First-principles data

H1 Nb8 P8 S8 (space group Cmmm), no spin / r2SCAN / formation energy: -0.85 eV per atom
Cd1 Cs1 Pt2 (space group P6_3/mmc) / PBE / formation energy: -0.21 eV per atom
Bi2 Cl1 In1 S4 (space group C2/m) / vdW-DF3-opt2 / formation energy: -0.64 eV per atom
Al2 Ge1 Si1 Tc2 (space group C2) / r2SCAN / formation energy: -0.53 eV per atom
Ge1 I1 K1 O6 (space group P312) / r2SCAN / formation energy: -1.16 eV per atom
OsSi4P4 (space group P1) / r2SCAN+rVV10 / formation energy: -0.38 eV per atom
As2 Cs1 Rh5 Zr1 (space group P4/mmm) / PBE / formation energy: -0.62 eV per atom
Al1 As1 O4 (space group P3_121) / r2SCAN / formation energy: -2.17 eV per atom [experimental value: formation enthalpy -1431.1 kJ/mol (298.15 K)]
As1 Ba1 Cu2 F1 (space group R-3m) / HSE06 / formation energy: -1.51 eV per atom
Mo1 N3 Y2 (space group Immm) / r2SCAN / formation energy: -1.38 eV per atom
Ru2 Th1 Y1 (space group Pm-3m) / r2SCAN+rVV10 / formation energy: -0.39 eV per atom
MgBe2N2 (space group P-3m1) / r2SCAN+rVV10 / formation energy: -1.26 eV per atom
H1 K1 Sn2 (space group P3m1) / r2SCAN+rVV10 / formation energy: -0.21 eV per atom
Pb1 Rh3 Sc2 (space group P4/mmm) / r2SCAN+rVV10 / formation energy: -0.71 eV per atom
B1 I2 Zr2 (space group R-3m) / rev-vdW-DF2 / formation energy: -0.90 eV per atom
Ca2 H4 Pd1 (space group I4/mmm) / r2SCAN+rVV10 / formation energy: -0.64 eV per atom
Cs1 Pd2 Sb2 (space group I4/mmm) / r2SCAN+rVV10 / formation energy: -0.48 eV per atom
N1 Rh1 Sb1 Th1 (space group P4/nmm) / r2SCAN / formation energy: -1.29 eV per atom
AuGa (space group Pnma) / PBEsol / formation energy: -0.25 eV per atom
Br2 O1 Te1 (space group P2_1/m) / r2SCAN+rVV10 / formation energy: -0.65 eV per atom
Na4 O5 W1 (space group C2/c) / r2SCAN / formation energy: -2.16 eV per atom
Rh2 Se4 Zn1 (space group Fd-3m) / PBEsol / formation energy: -0.49 eV per atom
Ni1 P2 Pr1 (space group I-4m2) / r2SCAN / formation energy: -1.09 eV per atom
Nd2O2Se (space group I4/mmm) / r2SCAN / formation energy: -3.27 eV per atom
Au2ZrBr6 (space group C2/m) / r2SCAN+rVV10 / formation energy: -0.85 eV per atom
Cu2 Eu1 Te2 (space group P-3m1) / r2SCAN+rVV10 / formation energy: -0.75 eV per atom
L12 VCo3 / PBE / formation energy: -0.18 eV per atom
SrCdZnF6 (space group Cmc21) / r2SCAN / formation energy: -3.09 eV per atom
Al2 S4 Sr1 (space group I-4) / r2SCAN / formation energy: -1.64 eV per atom
Cl5 Ge1 Y1 (space group P2_1/m) / r2SCAN+D4 / formation energy: -1.91 eV per atom
F4 S2 Sm2 Sr1 (space group I4/mmm) / r2SCAN / formation energy: -3.65 eV per atom
Cd1 Hg2 Mg1 S4 (space group P-4m2) / r2SCAN+rVV10 / formation energy: -0.70 eV per atom